First-principles data

crystal	functional	remark	log10(k_1/s⁻¹), forward step, T = 200 °C	log10(k_1/s⁻¹), forward step, T = 300 °C	log10(k_1/s⁻¹), forward step, T = 400 °C	lg(k_rev/s⁻¹) at 300 °C, site-normalised, unit coverages	log10 of the reaction probability per gas-surface collision at 300 °C
Al(CH3CH(CH2)CH3)2F* → Al(CH3CH(CH2)CH3)2* + F* on the Al-terminated γ-TiAl(110) surface	harmonic transition-state theory on r2SCAN+rVV10//rev-vdW-DF2	the same calculation in rev-vdW-DF2 missed its lab check on barriers; the slab's lower magnetic state isn't used	5.7	7.0	7.9	10.9	0.0